K2AuScI6 (space group P4/mmm, No. 123) by r2SCAN+rVV10 => electron density-of-states effective mass 0.28 m_0, electron effective mass in the lightest direction 0.26 m_0, largest principal value of the conduction-band effective mass tensor 0.32 m_0, energy of the next band above the CBM at the same k-point, relative to the CBM 0.85 eV, density of states effective mass of holes mdh 1.16 m_0, smallest principal effective mass of holes 0.54 m_0
Tl2MnVBr6 (space group P21/c) by r2SCAN+U+rVV10 => electron density-of-states effective mass 0.92 m_0, closest approach in energy of the next band to the lowest conduction band in the vicinity of the CBM 0.00 eV, electron effective mass in the lightest direction 0.87 m_0, largest principal value of the conduction-band effective mass tensor 1.10 m_0, energy of the next band above the CBM at the same k-point, relative to the CBM 0.58 eV, density of states effective mass of holes mdh 7.33 m_0
TlAlO2 (space group I-42d, No. 122) by r²SCAN => electron density-of-states effective mass 1.57 m_0, electron effective mass in the lightest direction 0.50 m_0, largest principal value of the conduction-band effective mass tensor 1.02 m_0, energy of the next band above the CBM at the same k-point, relative to the CBM 1.39 eV, density of states effective mass of holes mdh 4.74 m_0, smallest principal effective mass of holes 1.26 m_0
LaCuOSe (space group P4/nmm, No. 129) by r²SCAN => electron density-of-states effective mass 0.828 m_0, electron effective mass in the lightest direction 0.432 m_0, largest principal value of the conduction-band effective mass tensor 3.637 m_0, energy of the next band above the CBM at the same k-point, relative to the CBM 0.22 eV, density of states effective mass of holes mdh 2.009 m_0, smallest principal effective mass of holes 0.637 m_0; vs lab value: LaCuOSe (P4/nmm): hole mass = 1.6 m_e (film, 1.7e+21 carriers per cm³, Mg-doped, degenerate, Drude analysis with Hall data, free-carrier absorption)
Ga4P3SCl (space group Pnma, No. 62) by r2SCAN+D4 => electron density-of-states effective mass 3.02 m_0, closest approach in energy of the next band to the lowest conduction band in the vicinity of the CBM 0.00 eV, electron effective mass in the lightest direction 0.47 m_0, largest principal value of the conduction-band effective mass tensor 20.59 m_0, energy of the next band above the CBM at the same k-point, relative to the CBM 0.00 eV, density of states effective mass of holes mdh 0.68 m_0
AgCdScI6 (space group P312, No. 149) by r2SCAN+rVV10 => electron density-of-states effective mass 5.52 m_0, electron effective mass in the lightest direction 1.00 m_0, largest principal value of the conduction-band effective mass tensor 23.47 m_0, energy of the next band above the CBM at the same k-point, relative to the CBM 0.39 eV, density of states effective mass of holes mdh 4.55 m_0, smallest principal effective mass of holes 1.09 m_0
CsAu3Se2 (space group P-3m1, No. 164) by r2SCAN+rVV10 => electron density-of-states effective mass 0.73 m_0, electron effective mass in the lightest direction 0.33 m_0, largest principal value of the conduction-band effective mass tensor 0.35 m_0, energy of the next band above the CBM at the same k-point, relative to the CBM 0.85 eV, density of states effective mass of holes mdh 1.09 m_0, smallest principal effective mass of holes 0.48 m_0
LiCrSe2 (space group P-3m1, No. 164) by r²SCAN => electron density-of-states effective mass 1.97 m_0, electron effective mass in the lightest direction 0.67 m_0, largest principal value of the conduction-band effective mass tensor 0.99 m_0, energy of the next band above the CBM at the same k-point, relative to the CBM 0.54 eV, density of states effective mass of holes mdh 3.63 m_0, smallest principal effective mass of holes 1.10 m_0
BaCS3 (space group R3m, No. 160) by r2SCAN+rVV10 => electron density-of-states effective mass 0.75 m_0, electron effective mass in the lightest direction 0.61 m_0, largest principal value of the conduction-band effective mass tensor 1.54 m_0, energy of the next band above the CBM at the same k-point, relative to the CBM 1.93 eV, density of states effective mass of holes mdh 0.81 m_0, smallest principal effective mass of holes 0.54 m_0
YSeI (space group Pmmn) by r²SCAN => electron density-of-states effective mass 2.73 m_0, electron effective mass in the lightest direction 0.77 m_0, largest principal value of the conduction-band effective mass tensor 1.86 m_0, energy of the next band above the CBM at the same k-point, relative to the CBM 0.08 eV, density of states effective mass of holes mdh 1.52 m_0, smallest principal effective mass of holes 0.74 m_0
ZnIn2SeS2 (space group P3m1, No. 156) by r2SCAN+rVV10 => electron density-of-states effective mass 0.15 m_0, electron effective mass in the lightest direction 0.12 m_0, largest principal value of the conduction-band effective mass tensor 0.18 m_0, energy of the next band above the CBM at the same k-point, relative to the CBM 1.54 eV, density of states effective mass of holes mdh 2.26 m_0, smallest principal effective mass of holes 0.47 m_0
MgIn2S4 (space group P-3m1) by r2SCAN+rVV10 => electron density-of-states effective mass 0.21 m_0, electron effective mass in the lightest direction 0.20 m_0, largest principal value of the conduction-band effective mass tensor 0.24 m_0, energy of the next band above the CBM at the same k-point, relative to the CBM 0.97 eV, density of states effective mass of holes mdh 8.64 m_0, smallest principal effective mass of holes 2.13 m_0
KCrHfS4 (space group P2/m, No. 10) by r²SCAN => electron density-of-states effective mass 2.51 m_0, electron effective mass in the lightest direction 0.29 m_0, largest principal value of the conduction-band effective mass tensor 20.64 m_0, energy of the next band above the CBM at the same k-point, relative to the CBM 0.12 eV, density of states effective mass of holes mdh 1.91 m_0, smallest principal effective mass of holes 0.38 m_0
chalcopyrite AgAlSe2 by r2SCAN+rVV10 => electron density-of-states effective mass 0.17 m_0, electron effective mass in the lightest direction 0.16 m_0, largest principal value of the conduction-band effective mass tensor 0.17 m_0, energy of the next band above the CBM at the same k-point, relative to the CBM 1.01 eV, density of states effective mass of holes mdh 1.43 m_0, smallest principal effective mass of holes 0.84 m_0
PbSnS2 (space group Pmc21) by r²SCAN => electron density-of-states effective mass 0.41 m_0, electron effective mass in the lightest direction 0.16 m_0, largest principal value of the conduction-band effective mass tensor 0.36 m_0, energy of the next band above the CBM at the same k-point, relative to the CBM 0.94 eV, density of states effective mass of holes mdh 0.88 m_0, smallest principal effective mass of holes 0.24 m_0
α-CsPbI3 (space group Pm-3m, No. 221) by r2SCAN+rVV10 => electron density-of-states effective mass 0.73 m_0, electron effective mass in the lightest direction 0.21 m_0, largest principal value of the conduction-band effective mass tensor 0.21 m_0, energy of the next band above the CBM at the same k-point, relative to the CBM 0.00 eV, density of states effective mass of holes mdh 0.14 m_0, smallest principal effective mass of holes 0.15 m_0
CsMnAs (space group P4/nmm, No. 129) by r2SCAN+rVV10 => electron density-of-states effective mass 0.64 m_0, electron effective mass in the lightest direction 0.49 m_0, largest principal value of the conduction-band effective mass tensor 1.20 m_0, energy of the next band above the CBM at the same k-point, relative to the CBM 0.15 eV, density of states effective mass of holes mdh 3.48 m_0, smallest principal effective mass of holes 0.60 m_0
AgAsS (space group Pnma) by r2SCAN+D4 => electron density-of-states effective mass 0.67 m_0, closest approach in energy of the next band to the lowest conduction band in the vicinity of the CBM 0.15 eV, electron effective mass in the lightest direction 0.12 m_0, largest principal value of the conduction-band effective mass tensor 1.10 m_0, energy of the next band above the CBM at the same k-point, relative to the CBM 0.37 eV, density of states effective mass of holes mdh 0.41 m_0
Ag2BaGeSe4 (space group I222, No. 23) by r²SCAN => electron density-of-states effective mass 0.455 m_0, electron effective mass in the lightest direction 0.386 m_0, largest principal value of the conduction-band effective mass tensor 0.551 m_0, energy of the next band above the CBM at the same k-point, relative to the CBM 2.03 eV, density of states effective mass of holes mdh 0.40 m_0, smallest principal effective mass of holes 0.325 m_0
RbTaS3 (space group P63mc, No. 186) by r2SCAN+rVV10 => electron density-of-states effective mass 1.11 m_0, electron effective mass in the lightest direction 0.93 m_0, largest principal value of the conduction-band effective mass tensor 1.42 m_0, energy of the next band above the CBM at the same k-point, relative to the CBM 1.57 eV, density of states effective mass of holes mdh 1.01 m_0, smallest principal effective mass of holes 0.91 m_0
BiCd2As3Cl4 (space group Pm, No. 6) by r2SCAN+D4 => electron density-of-states effective mass 0.16 m_0, closest approach in energy of the next band to the lowest conduction band in the vicinity of the CBM 0.54 eV, electron effective mass in the lightest direction 0.12 m_0, largest principal value of the conduction-band effective mass tensor 0.31 m_0, energy of the next band above the CBM at the same k-point, relative to the CBM 0.64 eV, density of states effective mass of holes mdh 0.95 m_0
ordered SiI0.5Br0.5 (space group P3m1, No. 156) by r2SCAN+D4 => electron density-of-states effective mass 0.32 m_0, closest approach in energy of the next band to the lowest conduction band in the vicinity of the CBM 1.03 eV, electron effective mass in the lightest direction 0.26 m_0, largest principal value of the conduction-band effective mass tensor 0.57 m_0, energy of the next band above the CBM at the same k-point, relative to the CBM 1.04 eV, density of states effective mass of holes mdh 1.84 m_0
Ba2PCl (space group R-3m, No. 166) by r2SCAN+rVV10 => electron density-of-states effective mass 1.14 m_0, electron effective mass in the lightest direction 0.46 m_0, largest principal value of the conduction-band effective mass tensor 0.49 m_0, energy of the next band above the CBM at the same k-point, relative to the CBM 2.57 eV, density of states effective mass of holes mdh 10.82 m_0, smallest principal effective mass of holes 2.83 m_0
InSiTe3 (space group R-3, No. 148) by r2SCAN+rVV10 => electron density-of-states effective mass 1.38 m_0, electron effective mass in the lightest direction 0.32 m_0, largest principal value of the conduction-band effective mass tensor 0.80 m_0, energy of the next band above the CBM at the same k-point, relative to the CBM 0.62 eV, density of states effective mass of holes mdh 5.37 m_0, smallest principal effective mass of holes 0.51 m_0